Simulation summary

Pd2Ge (P31m), Bi substituting for Ge (site 1 of 2), 1 in 9 / r2SCAN+SOC / near-Fermi-level density of states (DOS, window half-width ≈ 0.4 eV): 0.209 states/eV per atom